According to transition-state theory on optB88-vdW//r2SCAN+rVV10, the reaction HfCp2Cl2 → Hf(C5H5)2Cl* + Cl* (HfCp2Cl2 = dichlorobis(cyclopentadienyl)hafnium) at a full inhibitor layer of acetylacetone (enol) (bound by Hacac → C5H7O2* + ½ H2; 2.7 per nm²) on bare W(110) (1.48 nm² cell, gas at 10 Pa) (remark: not checked against measurements; a product has no bond to the surface, and might desorb; other bonds change too; the inhibitors move aside, over an unknown barrier; with estimated vibrations) has a log10 of the rate constant of the reverse reaction in s⁻¹ at 250 °C of 12.9.